Simulation summary

ScGaHfO5 (I4/mmm) by DFT (r2SCAN) → density 5.80 g/cm^3, decomposition energy ΔEd (compound minus competing phases) 186 meV atom⁻¹, cohesive energy 6.53 eV/atom
Al2SnAs2 (Pmn21) by r²SCAN+rVV10 → density 4.31 g/cm^3, decomposition energy ΔEd (compound minus competing phases) 80 meV atom⁻¹, cohesive energy 3.82 eV/atom, total density of states (TDOS) at EF 0.04 per eV per atom
LaAl3Te6 (C2/m) by r²SCAN+rVV10 → density 4.65 g/cm^3, decomposition energy ΔEd (compound minus competing phases) 91 meV atom⁻¹, cohesive energy 3.82 eV/atom
TiTeF8 (P21) by r²SCAN+rVV10 → density 3.94 g/cm^3, decomposition energy ΔEd (compound minus competing phases) 16 meV atom⁻¹, cohesive energy 4.40 eV/atom